{"formula": "OH-terminated amorphous SiO₂ (4.1 OH nm⁻²)", "case": "reaction O-[C4H12NSi]* + RuCp2 → O-Ru(C5H5)* + [C4H12NSi]C5H5 (RuCp2 = bis(cyclopentadienyl)ruthenium) at a full inhibitor layer of bis(dimethylamino)dimethylsilane (bound by SiMe2(NMe2)2 + H* → SiC4H12N* + C2H7N; 2.1 per nm²), less one molecule per cell,, surface cell area 1.45 nm², p = 10 Pa", "xc": "transition-state theory on r2SCAN+rVV10", "remark": "not checked against measurements; a higher saddle may lie on the way; from a constrained structure, not a true saddle; one patch of a glass that a learned potential made; the reference layer relaxed to a lower form; the slab has a lower form; with estimated vibrations", "log10 of the prefactor of the reaction from the adsorbed state in s⁻¹ (250 °C)": 11.6, "log10 of the rate constant of the reaction from the adsorbed state in s⁻¹ (250 °C)": -23.5}